Calculated properties

Compound; Case; Theory; Remark; 0 K thermochemical threshold energy [eV]
dipolar dissociation (DD) channel e⁻ + SbFCl2 → F⁻ + [SbCl2]⁺ + e⁻ (gas phase); -; PBE0-D3(BJ)//ωB97X-D3(BJ); not checked against measurements; 9.59
gas-phase electron-impact dissociative ionization e + CHF2CF2CH2F → CHF2CF2⁺ + CH2F + 2e; parent molecule: 1,1,2,2,3-pentafluoropropane; ωB97M-V//ωB97X-D3(BJ); -; 12.84
gas-phase dissociative ionization e⁻ + MoO(acac) → Mo(acac)⁺ + O + 2 e⁻; acac: acetylacetonato; PBE0-D3(BJ)//ωB97X-D3(BJ); "not checked against measurements; a ground state's spin is unsure"; 12.32
TeF(g) + e⁻ → Te⁻(g) + F(g); -; CCSD(T)//ωB97X-D3(BJ); not checked against measurements; 1.61